Computed values

We ran PBEsol on InGaS2 (Pmn21) and found that its lattice constant a is 3.784 Å, its lattice constant b is 10.18 Å, its density is 4.876 g/cm³ and its mean distance to the nearest neighbour is 2.422 Å.